Ta4N3 (space group I4/mmm, no. 139), interstitial C diffusion, via a kick-out step in which C replaces a lattice N atom
functional: RPBE on rescaled r2SCAN geometries
remark: not checked against measurements; a lower path may have been missed
migration barrier for diffusion in three dimensions (without zero-point energy): 4.39 eV
migration barrier for diffusion in three dimensions (with zero-point energy from r2SCAN): 4.37 eV

ZrN (space group Fm-3m), He migration by the interstitial mechanism
functional: RPBE on rescaled r2SCAN geometries
remark: not checked against measurements
migration barrier for diffusion in three dimensions (without zero-point energy): 0.93 eV
migration barrier for diffusion in three dimensions (with zero-point energy from r2SCAN): 0.92 eV

Al3Ru2 (space group I4/mmm, no. 139), interstitial S diffusion
functional: RPBE on rescaled r2SCAN geometries
remark: not checked against measurements
migration barrier for diffusion in three dimensions (without zero-point energy): 2.78 eV
migration barrier for diffusion in three dimensions (with zero-point energy from r2SCAN): 2.76 eV

NiSi2 (space group Fm-3m), C migration by the interstitial mechanism
functional: r²SCAN
remark: not checked against measurements
migration barrier for diffusion in three dimensions (without zero-point energy): 0.53 eV
migration barrier for diffusion in three dimensions (with zero-point energy): 0.50 eV

ZrSi2 (zirconium disilicide) (space group Cmcm, no. 63), interstitial O diffusion
functional: PBEsol on rescaled r2SCAN geometries
remark: not checked against measurements; an unconverged hop may be higher
migration barrier for diffusion in three dimensions (without zero-point energy): 1.17 eV
migration barrier for diffusion in three dimensions (with zero-point energy from r2SCAN): 1.15 eV

VSi2 (vanadium disilicide) (space group P6222, no. 180), interstitial O diffusion
functional: RPBE on rescaled r2SCAN geometries
remark: not checked against measurements; a lower path may have been missed
migration barrier for diffusion in three dimensions (without zero-point energy): 0.64 eV
migration barrier for diffusion in three dimensions (with zero-point energy from r2SCAN): 0.61 eV

AlTiN2 (space group I41/amd, no. 141), interstitial He diffusion
functional: RPBE on rescaled r2SCAN geometries
remark: not checked against measurements
migration barrier for diffusion in three dimensions (without zero-point energy): 0.31 eV
migration barrier for diffusion in three dimensions (with zero-point energy from r2SCAN): 0.29 eV

Nb4N3 (space group I4/mmm), F migration by the interstitial mechanism, at rest F takes a site of N and pushes that atom out
functional: RPBE on rescaled r2SCAN geometries
remark: not checked against measurements; the lowest interstitial has a host atom off its site, which may take a high barrier to reach
migration barrier for diffusion in three dimensions (without zero-point energy): 2.93 eV
migration barrier for diffusion in three dimensions (with zero-point energy from r2SCAN): 2.95 eV

Ni3Si (space group Pm-3m), Cl migration by the interstitial mechanism
functional: PBEsol on rescaled r2SCAN geometries
remark: not checked against measurements; the small cell strains the interstitial, raising its energy; the small cell strains the saddle, raising its energy; reaching this path from the most stable site may cost more
migration barrier for diffusion in three dimensions (without zero-point energy): 0.15 eV
migration barrier for diffusion in three dimensions (with zero-point energy from r2SCAN): 0.13 eV

Ni (nickel) (space group Fm-3m, no. 225), interstitial P diffusion, ferromagnetic state
functional: RPBE
remark: not checked against measurements
migration barrier for diffusion in three dimensions (without zero-point energy): 1.03 eV
migration barrier for diffusion in three dimensions (with zero-point energy): 1.01 eV

Ni2Si (dinickel silicide) (space group Pnma, no. 62), interstitial S diffusion
functional: r²SCAN
remark: not checked against measurements; the small cell strains the interstitial, raising its energy; the small cell strains the saddle, raising its energy; an unconverged hop may be higher
migration barrier for diffusion in three dimensions (without zero-point energy): 0.57 eV
migration barrier for diffusion in three dimensions (with zero-point energy): 0.56 eV

TiAl3 (space group I4/mmm), P migration by the interstitial mechanism, on the way P takes a site of Al and pushes that atom out
functional: r2SCAN+rVV10 on rescaled r2SCAN geometries
remark: not checked against measurements
migration barrier for diffusion in three dimensions (without zero-point energy): 1.52 eV
migration barrier for diffusion in three dimensions (with zero-point energy from r2SCAN): 1.51 eV

Mo3Si (trimolybdenum silicide) (space group Pm-3n, no. 223), interstitial C diffusion
functional: PBEsol on rescaled r2SCAN geometries
remark: not checked against measurements
migration barrier for diffusion in three dimensions (without zero-point energy): 0.27 eV
migration barrier for diffusion in three dimensions (with zero-point energy from r2SCAN): 0.25 eV